Computed values

With r2SCAN+rVV10, we obtain for a P atom (in Cl2P; bonded to 2 Cl, and to Ge of the surface) of reacted PCl3 (split into Cl2P (on Ge) and Cl (on Ge)) on bare Ge(100), with buckled dimers (p(2×2)) (coverage 0.78 per nm²) (remark: other products may be lower) a shortest bond length P-Cl of 2.08 Å, a longest bond length P-Cl of 2.09 Å, a bond length P-Ge (to the surface) of 2.37 Å and a height above the adsorbate-free surface's top heavy atom of 1.7 Å.